DFT results

According to optB86b-vdW, GaSe-prototype InS (one layer) over a polar α-In$_{2}$Se$_{3}$-prototype Ga$_{2}$Se$_{3}$ monolayer (1×1 on 1×1 cells, the polar layer strained to fit, as the polar layer's dipole switches from away from GaSe-type InS to toward it) (remark: not checked against measurements) has a Δ[φ(vacuum above) − φ(vacuum below)] of 2.038 V and a change in the mean electrostatic potential at GaSe-type InS's atoms relative to the polar layer's of 0.977 V.